We ran DFT (PBEsol) on Ta3ZrC4 (space group Pmmm, orthorhombic) and found that its average volume per atom is 11.3 Å^3/atom.